Calculations on a bismuth dopant on a sulfur site (Bi_S) (site 1 of 4) in ordered W0.25Mo0.75S2 [P-6m2] (1 in every 24 substituted) with PBE0 yield a calculated largest eigenvalue gap in the neighborhood of the Fermi level of 0.259 eV, a calculated energy gap between occupied and unoccupied states of 0.000 eV and a highest spin magnetic moment among all atomic sites of 0.131 Bohr magnetons.